Calculated properties

## TiGe2O6 in C2, +3% uniaxial strain along [001], other dimensions held
GGA-PBEsol results
remark: doubtful
hole mass (harmonic mean over directions): 4.375 m_e

## Mg1 O3 Ti1 in C2/m, monoclinic, (001) in-plane biaxial strain of +2%
GGA-PBE results
hole mass (harmonic mean over directions): 2.670 m_e